SrZnO2 in P3121 by r2SCAN => energy above hull (E_hull) 27 meV atom⁻¹, cohesive energy per atom 4.53 eV per atom, volumetric mass density 5.06 g/cm^3
triclinic Cd2B2O5 in P-1, #2, electron transport by r²SCAN + spin-orbit coupling => (S²σ/τ)_max at T = 300 K 2.8 ×10¹⁰ W/(m K² s), (S²σ/τ)_max at T = 600 K 7.6 ×10¹⁰ W/(m K² s), (S²σ/τ)_max at T = 900 K 14 ×10¹⁰ W/(m K² s)
orthorhombic Al4CoLa in Pmma, #51 by r2SCAN => ωp (E ∥ a) 1.6 eV, ωp (E ∥ b) 1.4 eV, plasma frequency ωp along c 1.9 eV
rhombohedral SnZnAsP in R3m, #160, electron transport by HSE06 + spin-orbit coupling => (S²σ/τ)_max at T = 300 K 9.6 ×10¹⁰ W/(m K² s), (S²σ/τ)_max at T = 600 K 29 ×10¹⁰ W/(m K² s), (S²σ/τ)_max at T = 900 K 52 ×10¹⁰ W/(m K² s)